When NbTi3C4 (Pmmm, orthorhombic) is calculated with GFN1-xTB (tight binding), the volume per atom is 9.3 Å³ per atom.